1. Se substituted for the threefold N of a dangling bond backed by two Ga and one Al, near the interface of Si3N4 with the polar faces of Al0.25Ga0.75N, 1.1 Å inside Al0.25Ga0.75N from interface 2, Si3N4/Al0.25Ga0.75N on the (000-1) N face: TASK (remark: one site in one model; shallow levels aren't counted; includes a wider rearrangement of the stack) stable charge across the gap of Al0.25Ga0.75N 0.00 e